gas-phase dissociative electron attachment e⁻ + SiCpF3 → SiCpF2⁻ (rearranged) + F by r²SCAN-D4//ωB97X-D3(BJ) (remark: not checked against measurements) -> thermochemical threshold energy at 0 K 4.75 eV
monoclinic HfO₂, C_O-C_O pair, charge -1, spin 1/2, on the O site with 4 Hf at a mean 2.20 Å and the O site with 3 Hf at a mean 2.08 Å, about C1 symmetry, nucleus: Hf with 6 O at 2.10 to 2.20 Å and 1 C at 2.35 Å, 2.93 Å from the atom with the most spin by HSE06 (remark: hardly checked against measurements for such a metal; the orbital term is left out, and may be large; the isotropic part lacks core polarization) -> principal ¹⁷⁷Hf hyperfine value (smallest in size) 69.4 MHz, principal ¹⁷⁷Hf hyperfine value (middle in size) 71.0 MHz, principal ¹⁷⁷Hf hyperfine value (largest in size) 88.3 MHz
a-In-Ga-O (In:Ga = 1:1) containing an O_i defect, at a site where it rests at charge 0 as a peroxide ion, with O bonded to In at 2.17 Å, In at 2.19 Å, and O bonded to Ga at 1.96 Å, Ga at 2.20 Å, In at 2.29 Å by DD-PBE0 (remark: a learned potential made the glass; not checked against measurements, and a related check on crystals missed; a single hole may be bound too weakly; one site in one model) -> effective correlation energy U -1.08 eV
a-Si₂N₂O, reaction Si-O + HF → Si-F + H-O of one molecule with one Si-O bond, at one 1.61 Å bond picked as typical, with the attacked Si bonded to 3 O and 1 N, and the leaving O to 2 Si at an angle of 122° to the bond, before the molecule comes by r²SCAN+rVV10 (remark: a learned potential made the glass) -> Bader charge of the attacked Si 3.23 e, Bader charge of the leaving O -1.64 e